Computed values

Tersoff (force field) run on monoclinic Ge2 Si1 in C2/m, No. 12, (001)-plane biaxial strain: -0.5% finished: volume = 21.6 Å³ per atom
PET-OMat-S (machine-learned potential) run on tetragonal Ag1 Ni4 Zn5 in P4/mmm, No. 123, uniaxially strained by +1.5% along [110] finished: volume = 12.9 Å³ per atom